crystal & symmetry & case & functional & remark & result \\
\hline
AgPtBa$_{2}$ & P2$_{1}$/m & - & r2SCAN meta-GGA & - & field gradient Vzz (Pt) 12.0 ×10²¹ V/m²; field gradient's asymmetry (Pt) 0.10 \\
Na deposited on InAlAs$_{2}$(110) & - & - & r2SCAN with HSE06 band edges & this method failed a lab check: a barrier's change between two contacts on one III–V crystal; this method failed a lab check: a barrier's change between two nitrides or other such compounds on Si or Ge & electron barrier 0.30 eV \\
La3Ta2N5Se2 & I4/mmm & - & HSE06 with spin–orbit coupling & - & undoped Seebeck coefficient (a, 300 K) -510 μV/K; undoped Seebeck coefficient (c, 300 K) 1468 μV/K \\
L12 Pt$_{3}$Zr & - & - & r2SCAN meta-GGA & - & field gradient Vzz (Pt) -9.64 ×10²¹ V/m²; field gradient's asymmetry (Pt) 0.00 \\
IrV$_{2}$Ti & P4$_{2}$/mmc & - & r2SCAN meta-GGA & - & field gradient's asymmetry (V) 0.34 \\
Au$_{2}$Pd$_{4}$Sr & I4/mmm & - & r2SCAN meta-GGA & - & quadrupole coupling size (Au) 99.8 MHz; highest NQR line (Au) 49.9 MHz \\
PtTaS$_{5}$ & Cmcm & electrons in the conduction band & r2SCAN with spin–orbit coupling & The undoped crystal's own electrons and holes change the coefficient by 10 μV/K or more up to 10²⁰ per cm³ at 300 K, up to 10²⁰ at 600 K and up to 10²¹ at 900 K, and the second set's often at heavier doping and lower temperature too. Those values, of which some even have their sign reversed, hang on the overlap, and on giving electrons and holes the same relaxation time. r2SCAN can close a real gap. HSE06 gives these bands no gap & highest power factor over relaxation time (600 K) 0.43 ×10¹⁰ W/(m K² s) \\
PtCo$_{3}$Te$_{8}$ & C2/m & - & r2SCAN+rVV10 & - & field gradient Vzz (Pt) 5.02 ×10²¹ V/m²; field gradient's asymmetry (Pt) 0.24 \\
IrTiSr$_{2}$O$_{6}$ & Fm-3m & - & r2SCAN meta-GGA & - & Curie temperature 163 K; mean field temperature 278 K; Curie Weiss temperature 278 K; magnon bandwidth 216 meV \\
Ni3Ir & Pmmn & - & r2SCAN with spin–orbit coupling & - & magnetic anisotropy constant 7.16 MJ/m³; magnetic anisotropy energy 0.52 meV per magnetic atom; magnetic anisotropy field 21 T; magnetic hardness parameter 3.47; bound on the energy product 148 kJ/m³ \\
AuYSi & P-6m2 & - & r2SCAN meta-GGA & - & field gradient Vzz (Si) -0.29 ×10²¹ V/m² \\
Ti6IrAs2 & P-62m & 193Ir Mössbauer spectrum & r2SCAN meta-GGA & - & quadrupole splitting (Ir) 6.87 mm/s; field gradient Vzz (Ir) 44.6 ×10²¹ V/m²; field gradient's asymmetry (Ir) 0.01 \\
AlIr$_{2}$Co$_{2}$Ti$_{2}$Mg & P-4m2 & - & r2SCAN meta-GGA & - & quadrupole coupling size (Ir) 91.8 MHz; highest NQR line (Ir) 50.1 MHz \\
AlCr$_{2}$ & I4/mmm & - & r2SCAN with spin–orbit coupling & - & orbital moments (spins along c, Cr) -0.008 μB; orbital moments (spins along a, Cr) -0.006 μB \\
cubic Y$_{3}$Al$_{5}$O$_{12}$(110) with a tetragonal TaAs(101) overlayer & - & - & r2SCAN+rVV10 & this method failed a lab check: work of separation & work of separation 1.73 J/m² \\
MnRb$_{2}$Br$_{6}$ & Fm-3m & - & r2SCAN with spin–orbit coupling & - & orbital moments (spins along [1 1 −1], Br) 0.011 μB; orbital moments (spins along [1 −1 0], Br) 0.011 μB \\